Computed values

Within r2SCAN, HfZrPd2Ag2In2 (space group P-4m2) is found to have an average volume per atom of 18.3 Å³/atom.
LaAc2P3 (space group No. 71) was studied in r2SCAN+rVV10 shifted to the HSE06 gap, where its index of refraction along a at a wavelength of 589 nm equals 3.06, its refractive index at 589 nm for light polarized along b equals 3.04 and its refractive index at 589 nm for light polarized along c equals 3.04.